Compound & Case & Functional & Remark & Result \\
\hline
indium gallium oxide (amorphous, 3 In per 1 Ga) & O atom (of a hydroxyl; neighbours In at 2.13 Å (which has 6 O), In at 2.27 Å (6 O), In at 2.30 Å (6 O); H at 1.003 Å; 1.0 Å from the defect) at interstitial H (charge +1; as a hydroxyl; nearest metals In at 2.5 Å, In at 2.7 Å, In at 2.7 Å, In at 2.9 Å and In at 3.0 Å), 1 eV broadening, energy scale calibrated to ZnO's measured peak & LAK with a full core hole on r2SCAN geometries & not checked against measurements; a learned potential made the glass; includes a lasting rearrangement of the glass & cross section at the 1st of 2 maxima in the O K-edge NEXAFS spectrum 0.97 Mb; O K-edge absorption cross section at the 2nd of 2 peaks 1.44 Mb \\
polar orthorhombic (Pca21) ZrO2 with Ti on 9.38% of the cation sites & stress-free, one quasi-random Zr29Ti3O64 cell & r2SCAN meta-GGA & not checked against measurements & unit-cell parameter a 5.302 Å; unit-cell dimension along the b axis 5.042 Å; lattice constant c 5.081 Å \\
gaseous Y(EtCp) & name: (ethylcyclopentadienyl)yttrium & ωB97X-D3(BJ) & a ground state's spin is unsure & min. Y-C distance (centre to ligand) 2.598 Å; center-to-ligand d_max(Y–C) 2.607 Å \\
non-crystalline Si3N4 with 4.3 surface NH2 and 4.3 surface NH per square nanometer & reaction NH2* + HCOOH → O2CH* + NH3, 1.16 nm² cell, gas at 10 Pa & transition-state theory on optB88-vdW//r2SCAN+rVV10 & r2SCAN+rVV10 missed its lab check on sticking probabilities; its edge-sharing tetrahedra may be unusually reactive; one patch of a glass that a learned potential made; the slab has a lower form & log10 of the net rate per site in s⁻¹ at 150 °C, ignoring competing reactions 1.1; log10 of the net rate per site in s⁻¹ at 250 °C, ignoring competing reactions 1.0; log10 of the net rate per site in s⁻¹ at 350 °C, ignoring competing reactions 0.9; log10 of the net rate per site in s⁻¹ at 450 °C, ignoring competing reactions 0.8 \\
OH adsorbed on hydroxylated β-Ga2O3(010), with 5.8 terminal OH and 5.8 bridging OH per nm² & coverage 0.73 per nm², intact & ωB97M-V//r2SCAN+rVV10 & not checked against measurements & adsorbate binding energy Eb (more negative = stronger binding) -0.71 eV \\
amorphous In-Ga-Zn oxide (In:Ga:Zn = 4:2:3) & O atom (of a hydroxyl; neighbours In at 2.23 Å (which has 5 O), In at 2.26 Å (6 O), In at 2.31 Å (5 O); H at 0.995 Å; 1.0 Å from the defect) at interstitial H (charge +1; as a hydroxyl; nearest metals In at 2.6 Å, In at 2.6 Å, In at 2.7 Å, Ga at 2.8 Å and In at 3.0 Å) & HSE06 on r2SCAN geometries & such values missed their lab check; a learned potential made the glass & ¹⁷O quadrupole coupling C_Q (eQV_zz/h) -4.40 MHz; electric-field-gradient (EFG) asymmetry η 0.36 \\
amorphous InGaZnO4 (cooled at 270 K/ps) & O atom (bonded to 2 Ga and 1 Zn; 2.75 Å from the defect) at interstitial H (charge +1; as a hydroxyl; nearest metals Ga at 2.3 Å, Ga at 2.7 Å, Zn at 2.7 Å, In at 2.8 Å and Zn at 3.0 Å) & r2SCAN meta-GGA & such values missed their lab check; a learned potential made the glass & ¹⁷O quadrupole coupling C_Q (eQV_zz/h) 3.69 MHz; electric-field-gradient (EFG) asymmetry η 0.89 \\
a free-standing (110) film of 8 cation layers cut from polar orthorhombic (Pca21) Hf0.5Zr0.5O2 & polar axis c, Hf and Zr in alternate planes, 2×1 cell, bare & LDA on r2SCAN+rVV10 geometries & not checked against measurements & surface energy σ (mean of both faces) 1.78 J/m^2; energy above the bulk monoclinic (P21/c) polymorph 556.1 meV per cation; energy of the parent bulk crystal relative to the bulk monoclinic (P21/c) phase 43.9 meV per cation; size of the vacuum-level shift from one face to the other 0.01 eV \\